Calculated properties

r²SCAN gives Y4Fe2InGe4 (space group C2/m, no. 12) a magnetization M of 0.46 Bohr magnetons per atom.
r²SCAN+U gives TlNpVCl6 (space group P-31c, no. 163) a magnetization M of 0.00 Bohr magnetons per atom.